Computed values

Task: estimate the r2SCAN+rVV10 result for Ba2CdPuS5 (Cmc21).
Answer: electron effective mass along [100] 4.8 mₑ and effective electron mass in the c direction 44 mₑ

Task: estimate the r2SCAN+rVV10 result for Rb3KCu2Sb2 (Pm).
Answer: effective electron mass in the b direction 0.30 mₑ, electron effective mass at 6° from [10−1] 0.69 mₑ and electron effective mass at 2° from [101] 0.77 mₑ

Q: What does r²SCAN give for SrB2S4 (P21/c)?
A: The electron effective mass me* at 23° from the (001) normal is 1.4 mₑ, the effective electron mass in the b direction is 2.1 mₑ and the effective electron mass at 23° to the a direction is 2.3 mₑ.

Task: estimate the r2SCAN+rVV10 result for C2H12N6O6S2Zn (Fdd2).
Answer: effective electron mass in the b direction 1.2 mₑ, effective electron mass in the c direction 1.5 mₑ and electron effective mass along [100] 2.6 mₑ

Q: What does r2SCAN+rVV10 give for Rb2Tl2SnBr6 (C2/m)?
A: The effective electron mass in the b direction is 0.38 mₑ, the electron effective mass me* at 13° from the (001) normal is 0.39 mₑ and the effective electron mass at 13° to the a direction is 1.6 mₑ.

Task: estimate the r2SCAN+rVV10 result for AgScSnTe3 (Cmcm).
Answer: effective electron mass in the b direction 0.30 mₑ, electron effective mass along [100] 0.36 mₑ and effective electron mass in the c direction 0.37 mₑ

Task: estimate the r2SCAN+U result for K3Fe2O4 (Fdd2).
Answer: effective electron mass in the b direction 1.0 mₑ, electron effective mass along [100] 1.1 mₑ and effective electron mass in the c direction 1.1 mₑ

Q: What does r2SCAN+U give for MnCl2F (C2/m)?
A: The electron effective mass along a direction 30° from [001] is 0.47 mₑ, the effective electron mass in the b direction is 1.2 mₑ and the electron effective mass at 25° from [101] is 1.5 mₑ.

Q: What does r²SCAN give for Ga2TiO5 (C2/c)?
A: The effective electron mass in the b direction is 0.94 mₑ, the effective electron mass in the c direction is 1.1 mₑ and the conduction-band effective mass along the bc-plane normal is 43 mₑ.

Task: estimate the r²SCAN result for RbPmMo2O8 (P-3m1).
Answer: in-plane (ab) electron effective mass 1.1 mₑ and effective electron mass in the c direction 7.3 mₑ

Task: estimate the r2SCAN+rVV10 result for CdIn4P4S (R3m).
Answer: in-plane (ab) electron effective mass 0.096 mₑ and effective electron mass in the c direction 0.098 mₑ

Task: estimate the r²SCAN result for lanthanum oxyorthosilicate (La2SiO5) (P21/c).
Answer: electron effective mass along a direction 2° from [001] 1.4 mₑ, effective electron mass in the b direction 2.0 mₑ and effective electron mass at 2° to the a* axis 3.4 mₑ

Q: What does r²SCAN give for TlCd2F5 (Cmcm)?
A: The electron effective mass along [100] is 0.64 mₑ, the effective electron mass in the b direction is 0.78 mₑ and the effective electron mass in the c direction is 1.1 mₑ.

Task: estimate the r2SCAN+rVV10 result for Na2AgPSe4 (I-4).
Answer: in-plane (ab) electron effective mass 1.2 mₑ and effective electron mass in the c direction 0.81 mₑ

Task: estimate the r²SCAN result for BaCuAmO2(BO3) (P4bm).
Answer: in-plane (ab) electron effective mass 1.1 mₑ

Q: What does r2SCAN+rVV10 give for MnInAlTe4 (I-4)?
A: The in-plane (ab) electron effective mass is 0.50 mₑ and the effective electron mass in the c direction is 0.62 mₑ.

Q: What does r2SCAN+rVV10 give for Rb2K2HgAs2 (R-3m)?
A: The in-plane (ab) electron effective mass is 0.31 mₑ and the effective electron mass in the c direction is 0.26 mₑ.

Q: What does r2SCAN+rVV10 give for arsenic pentachloride (AsCl5) (Pmmn)?
A: The effective electron mass in the b direction is 0.58 mₑ, the electron effective mass along [100] is 0.70 mₑ and the effective electron mass in the c direction is 3.0 mₑ.

Task: estimate the r²SCAN result for TaSbO4 (Pnna).
Answer: electron effective mass along [100] 1.3 mₑ, effective electron mass in the c direction 1.5 mₑ and effective electron mass in the b direction 1.9 mₑ

Task: estimate the r2SCAN+rVV10 result for Cs3Te2S (P-62m).
Answer: in-plane (ab) electron effective mass 3.6 mₑ and effective electron mass in the c direction 0.11 mₑ

Task: estimate the r2SCAN+U result for InTiF4 (C2/c).
Answer: electron effective mass along a direction 4° from [001] 11 mₑ and effective electron mass in the b direction 11 mₑ

Q: What does r2SCAN+rVV10 give for Rb2NaInBr6 (I4/m)?
A: The in-plane (ab) electron effective mass is 0.53 mₑ and the effective electron mass in the c direction is 0.43 mₑ.

Q: What does r2SCAN+U give for AlV3O6 (C2)?
A: The effective electron mass in the b direction is 4.7 mₑ.

Task: estimate the r2SCAN+rVV10 result for LiZnH3 (P21/m).
Answer: effective electron mass in the b direction 0.28 mₑ, electron effective mass at 17° from [10−1] 1.6 mₑ and electron effective mass at 2° from [101] 2.2 mₑ